{"compound": "ZrC", "space_group": "Fm-3m", "system": "dissolved K, rich limits set by the pure elements or spontaneous vacancies, ignoring other compounds", "method": "optB86b-vdW on r²SCAN geometries", "remark": "the same calculation in r2SCAN missed its lab check; this route is in doubt", "equilibrium activation energy for diffusion by the Zr vacancy mechanism, relative to its most stable site (Zr-rich limit) [eV]": 8.04, "equilibrium activation energy for diffusion by the Zr vacancy mechanism, relative to its most stable site (C-rich limit) [eV]": 6.85}